Calculated properties

At the PET-OMAD-S (machine-learned potential) level, monoclinic Zn3Hg2Se2Te3 (Cm) shows an elastic Debye temperature of 183.5 K.

According to HISS, a (100)-oriented tetragonal Mg6CuZn surface (I4/mmm) (8.8 Å film) (remark: doubtful: it includes the strain energy of another functional's geometry) has a surface energy of 0.80 J/m2.

According to DD-RSH-CAM, Hf substituting for Zn in wurtzite ZnS (P63mc) (1 in 18) has a computed widest gap near the Fermi level of 3.181 eV and a largest spin moment on one atom of 1.095 μB. When undoped ZnS (2H, P63mc) is measured, the band gap is 3.91 eV (2 K, gap at Gamma).

According to PBEsol, a neutral Sb-on-In antisite defect (Sb_In) (site 2 of 4) in orthorhombic In6AsSb5 (Amm2) (24-atom cell) has a mean outward shift of the defect site's first shell of neighbours of 0.051 Å and a largest shift of a host atom of 0.511 Å.

According to rigid-ion Morse (force field), the (010) surface of Sc2Zr2O7 (C2/m) (13.3 Å film) has a surface energy of 1.32 J/m2.

According to HSE06, K substituting for Na in NaC2O2 (P21/c) (1 in 8) (remark: doubtful: it includes the strain energy of another functional's geometry) has a substitution energy of 0.00 eV.

At the rev-vdW-DF2 level, monoclinic Sb8Se5STe6 (Cm) shows a computed band gap of 0.21 eV.

According to optB88-vdW, the (11-20) surface of Co3AgCu2 (P3m1) (5.1 Å film) (remark: doubtful: it includes the strain energy of another functional's geometry) has a surface energy of 2.01 J/m2.

At the PBEsol level, TaWMo (I4mm) shows a density of states within about 0.2 eV of the Fermi level of 0.387 states/eV per atom and a mean Fermi velocity of 8.085 10⁵ m/s.

According to r2SCAN, a Nb-for-vanadium substitution (Nb_V) in tetragonal scheelite bismuth vanadate (1 in 4) has a computed widest gap near the Fermi level of 2.436 eV and a computed gap between filled and empty levels of 2.436 eV.

According to LDA, monoclinic Bi3S4 (C2/m) has a density of states within about 0.4 eV of the Fermi level of 0.284 states/eV per atom.

At the HSE06 level, the (100) surface of AgCuHgSiS4 (I-4) (5.5 Å film) shows an electron affinity of 4.45 eV.

At the r2SCAN level, a Ge-for-Co substitution (Ge_Co) in hexagonal tricobalt nitride (P6322) (1 in 18) (remark: doubtful) shows a density of states within about 0.4 eV of the Fermi level of 0.770 states/eV per atom, a spin polarisation near the Fermi level of -42.84 %, a net spin moment of the cell of 16.62 μB and a largest spin moment on one atom of 1.601 μB.

At the HSE06 level, a C-for-O substitution (C_O) (site 1 of 4) in monoclinic Ba2ZnO3 (C2/c) (1 in 12) shows a computed widest gap near the Fermi level of 1.790 eV, a computed gap between filled and empty levels of 1.790 eV, a net spin moment of the cell of 2 μB and a largest spin moment on one atom of 1.052 μB.

According to HSE06+D3, a 2D sheet of monoclinic LuInI6 (C2) (1 layer) (remark: doubtful) has a mean electron effective mass of 0.76 m_e.

According to HSE06, a neutral B-site vacancy (v_B) in tetragonal V5B2C (I4/mcm) (32-atom cell, from the pure elements) (remark: doubtful: it includes the strain energy of another functional's geometry) has a formation energy of 3.60 eV.